Calculated properties

Formula; Space group; Case; Theory; Bond length O-Si (the shortest at the defect) [Å]
quartz (silica); P3₂21, no. 154; oxygen-tin pair (Oᵢ–Sn_Si), C1 geometry, q = -2; PBEsol at r2SCAN's lattice; 1.782